Formula & Symmetry & Theory & ΔE$_f$ [eV atom⁻¹] \\
\hline
RhTa & Pmma & DFT-PBEsol & -0.4 \\